First-principles data

When amorphous hafnium zirconium oxynitride (Hf0.66Zr0.34O0.819N0.787) is calculated with r2SCAN+rVV10 (remark: a learned potential made the glass), the density is 8.535 g/cm³, the Young's modulus is 162.363 GPa, the mean coordination of the cations is 5.895, the mean bond length is 2.144 Å and the formation energy is -2.694 eV/atom.

When amorphous Zr0.5Mo0.38N0.12 is calculated with DFT-r2SCAN (remark: a learned potential made the glass), the density is 7.627 g/cm³, the mean coordination is 11.757, the mean bond length is 2.977 Å and the formation energy is -0.215 eV/atom.

When amorphous Nb0.55Ga0.45O2.05 is calculated with r2SCAN+rVV10 (remark: a learned potential made the glass), the density is 4.29 g/cm³.

When amorphous Si0.71P0.18Li0.11O1.93 is calculated with r2SCAN+rVV10 (remark: a learned potential made the glass), the density is 2.25 g/cm³.

When amorphous As0.28Se0.28Ge0.26Te0.18 is calculated with r2SCAN+rVV10 (remark: a learned potential made the glass), the density is 4.84 g/cm³.

When amorphous Hf0.95La0.05Ox is calculated with r2SCAN+rVV10 (remark: a learned potential made the glass), the density is 9.21 g/cm³.

When amorphous Al0.43Y0.38Hf0.19O1.6 is calculated with r2SCAN+rVV10 (remark: a learned potential made the glass), the density is 5.32 g/cm³.

We ran a learned potential on amorphous silicon tantalum scandium oxynitride (Si0.59Ta0.23Sc0.18O1.35N0.45) and found that its density is 4.087 g/cm³, its number density is 73.154 atoms/nm³ and its mean coordination of the cations is 4.560.